Computed values

* Ni on the Al site at the (101)[010] symmetric tilt grain boundary in θ-CuAl2, most favorable segregation site, 1 solute per 0.92 nm²: r2SCAN meta-GGA (remark: a lower structure of the clean boundary exists) shortest Ni–Al interatomic distance involving the solute 2.37 Å, shortest Ni–Cu interatomic distance involving the solute 2.51 Å, Q_Bader(Ni solute) -2.05 e, Voronoi volume of the Ni solute 12.8 Å³
* Ni_Al at the Σ3 (112)[1-10] STGB in CsCl-type RuAl, most favorable segregation site, 1 solute per 0.87 nm²: r2SCAN meta-GGA (remark: a lower, rearranged form isn't counted; the host has moments that may be an artifact) shortest Ni–Al interatomic distance involving the solute 2.52 Å, shortest Ni–Ru interatomic distance involving the solute 2.53 Å, Q_Bader(Ni solute) -0.16 e, Voronoi volume of the Ni solute 13.2 Å³